DFT results

crystal; symmetry; functional; remark; highest optical phonon frequency at Γ [cm^-1]
S3Sn4Te; Amm2, orthorhombic; DFT-PBEsol; without LO-TO splitting; 204
HgPbSe; P4/nmm, tetragonal; PET-OMat-S (machine-learned potential); without LO-TO splitting; 111
Al5As4Sb; I-4, tetragonal; DFT-PBEsol; without LO-TO splitting; 347
Ru3W; Imm2, orthorhombic; PET-OMat-S (machine-learned potential); without LO-TO splitting; 213